## tetragonal CuTi2ZrN (P4/mmm, No. 123)
LDA results
electronic density of states near the Fermi level (within about 0.2 eV): 0.826 states/eV per atom

## cubic TaRhBa2O6 (Fm-3m, No. 225)
LDA results
remark: doubtful
directionally averaged hole effective mass (harmonic mean): 1.947 m_0

## ScAgZnAl (F-43m)
HSE results
lowest q = 0 optical phonon frequency ν_opt (minus sign if imaginary): 120.0 1/cm

## cubic GaRhNbLi (F-43m, No. 216)
WC results
ΔHf: -0.52 eV per atom

## Zr2Te (P-3m1)
SevenNet-l3i5 (machine-learned potential) results
volume per atom: 24.4 Å^3/atom

## orthorhombic SnSrO2 (Pmmn, No. 59)
r²SCAN results
static dielectric constant: 8.4

## chalcopyrite CuGaSe2 (I-42d), at 1 GPa
GGA-PBEsol results
remark: without LO-TO splitting
maximum zone-center phonon frequency (no LO-TO splitting): 249 1/cm
experimental value: CuGaSe2 (chalcopyrite, I-42d) at ambient pressure: highest zone-centre phonon = 273 cm⁻¹ (single crystal, E mode, Raman)

## Ti3Mo4 (R3m)
MACE-MPA-0 (machine-learned potential) results
lowest q = 0 optical phonon frequency ν_opt (minus sign if imaginary): 151.8 1/cm

## BeInAlSe4 (I-4)
HSE results
ΔHf: -0.87 eV per atom

## cubic Ru3TaB (Pm-3m, No. 221)
RPA@r2SCAN results
ΔHf: -0.30 eV per atom

## rhombohedral SnAl2CaO6 (R3, No. 146)
MACE-MPA-0 (machine-learned potential) results
bulk modulus B0: 157 GPa

## tetragonal BiLa2O2 (I4/mmm, No. 139), -1.6% biaxial strain in the (001) plane
GGA-PBEsol results
remark: without LO-TO splitting
maximum zone-center phonon frequency (no LO-TO splitting): 454 1/cm

## tetragonal Ta8Ge3C (P422, No. 89)
GGA-PBEsol results
C33: 295.6 GPa
C44: 110.0 GPa
Poisson's ratio (Voigt–Reuss–Hill average): 0.299
polycrystalline longitudinal elastic wave velocity vl: 4.940 km s⁻¹
polycrystalline transverse sound velocity: 2.644 km s⁻¹
Debye temperature ΘD from the average sound velocity: 352.1 K

## rhombohedral ordered CdS0.4Se0.6 (R3m, No. 160), -0.5% biaxial strain in the (0001) plane
r2SCAN+D4+SOC results
computed bandgap: 0.94 eV

## wurtzite beryllium telluride, -1.2% biaxial strain in the (0001) plane
HSE results
computed bandgap: 2.86 eV
experimental value: unstrained BeTe (F-43m): band gap = 2.8 eV (indirect)

## Sc4SiSe3 (I4/mmm)
r²SCAN results
remark: without LO-TO splitting
maximum zone-center phonon frequency (no LO-TO splitting): 367 1/cm

## cubic GaIrHfMg (F-43m, No. 216)
GGA-PBEsol results
remark: without LO-TO splitting
maximum zone-center phonon frequency (no LO-TO splitting): 283 1/cm

## monoclinic InLuF4 (C2/c, No. 15)
PET-MAD-S 1.6 (machine-learned potential) results
ΔHf: -3.51 eV per atom

## rhombohedral BaGeN (R-3m, No. 166)
r²SCAN results
ΔHf: 0.26 eV per atom

## tetragonal PdTi4 (I4/mmm, No. 139)
BLYP results
electronic density of states near the Fermi level (within about 0.2 eV): 1.406 states/eV per atom

## K2CdTiO4 (I-4)
vdW-DF3-opt2 results
remark: doubtful
directionally averaged hole effective mass (harmonic mean): 5.737 m_0

## rhombohedral Al5N2PAs2 (R3m, No. 160)
r²SCAN results
ΔHf: -0.63 eV per atom

## NaLaSe2 (P-3m1)
GW (G0W0 from HSE06) results
computed bandgap: 3.43 eV

## tetragonal CuPN2 (I-42d, No. 122)
HSE results
computed bandgap: 3.31 eV